Computed values

compound  symmetry  case  theory  result  experiment
CuGaSiSe4  I-4  -  r2SCAN+rVV10  formation energy per atom -0.54 eV per atom  -
Mg3InGaO6  R3m, #160  -  r²SCAN  ρ 4.55 g/cm³; energy above the convex hull of competing phases 50 meV per atom; cohesive energy per atom 4.97 eV per atom  -
Cs3PdH3  P4/mmm  -  r²SCAN  computed E_g 1.53 eV  -
CsAcMo2O8  P-3m1, #164  -  HSE06  net magnetic moment μ 0.00 Bohr magnetons per atom  -
RbHfZr2I6  P-1  no spin  r2SCAN+D3  volume per atom 35.0 Å³/atom  -
CsBaPS4  Pnma, #62  -  HSEsol  formation energy per atom -1.38 eV per atom  -
Ac2FeCrO6  R-3  -  r2SCAN+U  net magnetic moment μ 0.00 Bohr magnetons per atom  -
Bi3SbTe3  R3m, #160  -  r2SCAN+D3  formation energy per atom -0.20 eV per atom  -
MnFe2B  Pnma, #62  -  r²SCAN  volume per atom 10.3 Å³/atom  -
Ba5(S3)(HF2)2F6  P1  -  HSE06  computed E_g (direct) 2.98 eV  -
Ba3CdS4  I-43m, #217  -  HSEsol  volume per atom 26.1 Å³/atom  -
PtAl  P63/mmc, #194  -  PBE  ρ 10.85 g/cm³; energy above the convex hull of competing phases 137 meV per atom; cohesive energy per atom 5.38 eV per atom; density of states at the Fermi level 0.24 per eV per atom  PtAl (P213): density = 12.8 g/cm³ (X-ray)
ordered Hg0.5Cd0.5S  P-4m2, #115  -  r²SCAN  formation energy per atom -0.50 eV per atom  -
MnSiO3  Pbcn, #60  -  r2SCAN+U  net magnetic moment μ 0.00 Bohr magnetons per atom  -
Fe2NI  Pna21, #33  -  r2SCAN+rVV10  formation energy per atom -0.02 eV per atom  -
ordered Na0.5Li0.5CuF3  Pc, #7  -  r²SCAN  net magnetic moment μ 0.00 Bohr magnetons per atom  -